| formula | space group | case | method | result |
|---|---|---|---|---|
| hexagonal Sc3GaO6 | P-6m2, No. 187 | - | the learned potential PET-MAD, at its own relaxed structure and not DFT's | volume V after geometry optimisation with a machine-learned force field 11.65 Å^3/atom; formation energy ΔE_f with structures relaxed and evaluated by a machine-learned interatomic potential -3.357 eV/atom; ΔE_MLIP vs. competing phases (all phases MLIP-relaxed) 74 meV atom⁻¹ |
| tetragonal SrTa2H7 | I41md, No. 109 | (112) surface plane | r²SCAN | surface formation energy 1.00 J/m² |
| BiScSnO5 | P212121 | - | r2SCAN+rVV10 | formation energy from the elements -2.38 eV/atom |
| orthorhombic ZnAl2SnO5 | Pca21, No. 29 | - | r2SCAN+rVV10 | density 5.27 g cm⁻³; ΔE vs. competing phases 92 meV atom⁻¹; cohesive energy 5.51 eV/atom |